SnHBr$_3$ in P6$_3$, #173 | HSE06+D3(BJ) | mean electron mass: 1.05 electron masses
ScTiCo2 in P4/mmm | OFR2 | density of states within about 0.2 eV of the Fermi level: 0.417 states/eV per atom | mean Fermi velocity: 4.666 10⁵ m/s | spin polarisation near the Fermi level: 65.27 % | largest spin moment on one atom: 0.893 μB
Ge$_2$Bi$_2$Se$_5$, two-dimensional structure, +1% biaxial strain in its plane | LDA | electron affinity: 5.23 eV
Zr$_4$S$_2$Se$_5$Te in P3m1, #156 | r2SCAN+rVV10 | density of states within about 0.4 eV of the Fermi level: 0.203 states/eV per atom
Ni$_5$Pd$_2$Pt$_2$ in C2/m, #12 | MACE-MPA-0 (machine-learned potential) (remark: without LO-TO splitting) | top optical phonon: 229 cm⁻¹
K3RbCl8F4 in I4/mmm | PET-MAD-S 1.6 (machine-learned potential) | volume: 25.1 Å³ per atom
In4Ga2AlP7 in R3m, +1% uniaxial strain along [1-100], other dimensions held | GFN1-xTB (tight binding) | energy relative to the unstrained cell: 0.817 meV/atom | uniaxial stress, positive in tension: 1.087 GPa
PbGeBr4 in C2 | HSE06 | computed band gap: 3.12 eV
GaAu$_2$NiSc$_4$ in R$\bar{3}$m, #166 | r²SCAN | elastic constant C33: 182.4 GPa | elastic constant C44: 37.10 GPa | Poisson's ratio (Hill average): 0.338 | longitudinal speed of sound in a polycrystal: 4.493 km/s | transverse speed of sound in a polycrystal: 2.225 km/s | elastic Debye temperature: 281.7 K
TcCsF$_6$ in R$\bar{3}$m, #166 | PET-MAD-S 1.6 (machine-learned potential) (remark: without LO-TO splitting) | top optical phonon: 645 cm⁻¹
Ir$_2$Nb$_5$Ta in P$\bar{4}$m2, #115 | r²SCAN | volume: 17.1 Å³ per atom
AsSb$_2$Te$_4$ in R$\bar{3}$m, #166 | rev-vdW-DF2 | density of states within about 0.2 eV of the Fermi level: 0.531 states/eV per atom